Computed values

## LaCo2Si (space group R-3m)
HISS results
density of states N(E) averaged over approximately EF ± 0.2 eV: 0.370 states/eV per atom
Fermi-surface average of vF: 4.824 10⁵ m/s
G_Hill: 42.17 GPa
isotropic Young's modulus in the Voigt–Reuss–Hill (VRH) scheme: 113.3 GPa
elastic tensor component C11: 235.6 GPa
elastic tensor component C12: 68.71 GPa

## orthorhombic lanthanum scandate
r2SCAN+D3(BJ)-ATM results
remark: without LO-TO splitting
maximum zone-center phonon frequency (no LO-TO splitting): 676 cm^-1